Formula; Space group; System; Method; Lowest optical phonon at the zone centre (negative if imaginary) [cm⁻¹]
GeBi2Se4; R-3m; at 1.5 GPa; LDA; 39.31